DFT results

interstitial Cl near the interface of HfO2/SiO2 on Si(001) (model 2), 1.7 Å into the amorphous SiO2 from interface 4, the lower (001) face of Si against SiO2, bonded to 1 Si at charge +1, bonded to 1 Hf + 1 Si at charge -1 | HSE (remark: one site in one model; its rebonding leaves an atom further out short of a bond; its depth differs with its charge; this method missed its lab check) | energy of the 0/-1 charge transition level above the valence-band maximum of silicon 0.80 eV | E_C − E_t (0/-1, Si) 0.32 eV | ε(0/-1) − E_VBM, a-HfO2 3.55 eV | E_CBM(a-HfO2) − ε(0/-1) 2.00 eV | ε(0/-1) − E_VBM, a-SiO2 4.49 eV | E_CBM(a-SiO2) − ε(0/-1) 2.98 eV
Si monovacancy near the interface between Si3N4 and Si(001), 3.8 Å into the Si from interface 1, at a site bonded to 4 Si | HSE (remark: one site in one model; a metastable level; the defect moves or rebonds away from this site; includes a wider rearrangement of the stack; the carrier is trapped on other atoms nearby; not converged with the cell's size; this method missed its lab check) | energy of the +1/0 charge transition level above the valence-band maximum of silicon 0.05 eV | E_C − E_t (+1/0, Si) 1.08 eV | ε(+1/0) − E_VBM, a-Si3N4 1.58 eV | E_CBM(a-Si3N4) − ε(+1/0) 2.86 eV